Computed values

Q: What does r2SCAN meta-GGA give for SrCo2AsP (I4mm)?
A: The interband ε2 averaged over 800–2500 nm is 21.

Task: estimate the r2SCAN meta-GGA result for the barium chromium sulfide Ba2Cr5S10 (P-1).
Answer: mean Bader charge on barium atoms 1.56 e, mean Bader charge on chromium atoms 1.39 e and mean Bader charge on sulfur atoms -1.01 e

Task: estimate the r2SCAN+U result for the rubidium potassium manganese fluoride Rb2KMn2F7 (I4/mmm).
Answer: hull distance 6 meV/atom and ρ_calc 3.81 g cm⁻³

Task: estimate the r2SCAN+rVV10 result for PtRbH2Cl8 (P-1).
Answer: net magnetic moment μ 0.08 μ_B/atom

Task: estimate the r2SCAN+rVV10 result for Ba2Ac2S5 (Cmce).
Answer: average Bader volume of Ba 27.3 Å3, average Bader volume of Ac 23.5 Å3 and average Bader volume of S 31.1 Å3

Task: estimate the r2SCAN meta-GGA result for NiMn2S4 (Fd-3m).
Answer: mean Bader charge on nickel atoms 0.65 e, mean Bader charge on manganese atoms 1.32 e and mean Bader charge on sulfur atoms -0.82 e

Q: What does r2SCAN meta-GGA give for La3Co2Al3 (C2/m)?
A: The ħω_p (intraband, unscreened) is 2.41 eV, the minimum unscreened ħω_p over polarizations is 1.90 eV, the lowest plasmon energy ħω_pl is 13.31 eV, the solar absorptance of an opaque sample is 43 %, the VLT (10 nm film) is 22 % and the hyperbolic bandwidth is 0.00 eV.

Task: estimate the r2SCAN+rVV10 result for the calcium lead cadmium chloride Ca2PbCdCl8 (P2/m).
Answer: zz component of the Cd electric-field-gradient tensor in its principal axis system 2.29 ×10²¹ V/m² and electric field gradient asymmetry η at the cadmium nucleus 0.38

Q: What does r2SCAN meta-GGA give for Hf2TaAl intermetallic (P4/mmm)?
A: The mean Bader charge on hafnium atoms is 0.74 e, the mean Bader charge on tantalum atoms is -0.87 e and the mean Bader charge on aluminum atoms is -0.61 e.

Task: estimate the r2SCAN meta-GGA result for Mn2O2Se (I4/mmm).
Answer: L* (CIELAB colour) 84, color coordinate a* 0.00, CIELAB b* 10 and colour coordinate C* (CIELAB) 10

Task: estimate the r2SCAN+rVV10 result for C4H10N4Na2O7 (P-1).
Answer: 11 component of the elastic stiffness tensor in Voigt notation 36.8 GPa, 12 component of the elastic stiffness tensor in Voigt notation 17.6 GPa, 13 component of the elastic stiffness tensor in Voigt notation 14.4 GPa, 22 component of the elastic stiffness tensor in Voigt notation 30.3 GPa, 23 component of the elastic stiffness tensor in Voigt notation 20.0 GPa and 33 component of the elastic stiffness tensor in Voigt notation 34.8 GPa

Task: estimate the r2SCAN+rVV10 shifted to the HSE06 gap result for Ba2N2S (C2/c).
Answer: n(0) 2.55, high-frequency dielectric constant ε∞ 6.49, index of refraction at 589 nm 3.01, long-wavelength birefringence 0.730, optical anisotropy Δn (589 nm) 1.225 and direct absorption onset at α = 1 μm⁻¹ 1.51 eV